Simulation summary

We ran DFT-PBEsol on orthorhombic IrO4Ru (space group Cmmm) (biaxially strained by -0.75% in the (100) plane) and found that its density of electronic states g(E) within roughly 0.2 eV on either side of the Fermi level is 0.463 states/eV per atom, its energy difference ΔE with respect to the unstrained lattice is 2.834 meV/atom and its avg. in-plane stress (+ = tension) is -5.516 GPa.
When a sheet of MoS6W2 is calculated with DFT (LDA), the ionisation energy is 6.02 eV.